With DFT-HSE06, we obtain for Al2SiS (I-42d) a mean atomic volume of 21.6 A^3/atom. With r2SCAN+rVV10, we obtain for Y$_{4}$O$_{4}$S$_{3}$ (Amm2) a G-modulus of 51 GPa and an elastic modulus (E) of 131 GPa. Calculations on SnO (Pmn2$_{1}$) with r2SCAN+rVV10 yield a formation energy of -1.33 eV atom⁻¹. Experiment gives SnO (P4/nmm) a formation enthalpy of -280.7 kJ/mol (298 K). With HSE06 with spin-orbit coupling where it matters, at 300 K, we obtain for Li2GeO3 (Cmc21) a m*$_{DOS}$,h (HSE06) of 7.56 mₑ. Calculations on the (10$\bar{1}$) surface of InSbSe$_{3}$ (P2$_{1}$/m) with r2SCAN+rVV10 yield a surface formation energy of 0.33 J/m2. With DFT-HSE06, we obtain for In$_{2}$SnO$_{5}$ (I4$_{1}$/amd) a computed band gap of 2.31 eV. Calculations on Tl$_{2}$SiSe$_{3}$ (P$\bar{1}$) with DFT-HSE06 yield a computed E$_{g}$ (direct) of 2.22 eV. With PBEsol, from the optical spectrum, we obtain for Sc4CSb2 (I4/mmm) (wavelength: 633, thickness: 10) an intraband plasma energy ħω_p of 2.82 eV.